At the DFT-PBEsol level, BaSrIrO4 (I4mm) (+2.4% biaxial strain in the (001) plane) (remark: doubtful) shows a shortest Ba–neighbor distance in the first coordination shell of 2.481 Å and a maximum distance from Ba to its first-shell neighbors of 2.855 Å.
At the optB86b-vdW level, Ir2Se3Te (P3m1) shows a density of states N(E) averaged over approximately EF ± 0.2 eV of 0.720 states/eV per atom.